## nitrogen substituting for oxygen together with added fluorine near the amorphous Al₂O₃/amorphous InGaZnO₄ interface, in the amorphous InGaZnO₄, 0.2 Å away from interface 1
r2SCAN meta-GGA results
remark: one site in one model; one charge is only metastable; the glass itself may hold the carrier; includes a wider rearrangement of the stack; the same calculation in HSE06 missed its lab check
(+2/+1) charge transition level above the VBM of amorphous InGaZnO₄: 1.59 eV
(+1/0) charge transition level above the VBM of amorphous InGaZnO₄: 2.06 eV
(+1/-2) charge transition level above the VBM of amorphous InGaZnO₄: 1.72 eV